Simulation summary

| formula | space group | system | method | result |
|---|---|---|---|---|
| Cs2KHSe2O8 | C2/m | - | DFT-r2SCAN | enthalpy of formation -1.38 eV per atom |
| In3Al2PSb4 | R3m | As substituting for Sb (site 2 of 4), 1 in 16 | r2SCAN+rVV10 | ΔE_sub -0.42 eV |